DFT results

WC gives AuCa (space group No. 63) a calculated Eg of 0.00 eV.

HSE06 gives Ti3Hf (space group No. 38) (lattice parameters set to Ti3Nb values) a calculated Eg of 0.00 eV.